Calculated properties

| formula | symmetry | case | functional | remark | p-projected spin magnetization within the atom's PAW sphere [electrons] |
|---|---|---|---|---|---|
| quartz (silica) | P3221, No. 154 | point defect Na(i), charge 0, spin 1/2, about C1 symmetry, nucleus: O with 2 Si at 1.60 to 1.76 Å and 1 Na at 2.42 Å, 1.76 Å from the atom with the most spin | HSE | this charge is never the stable one | 0.082 |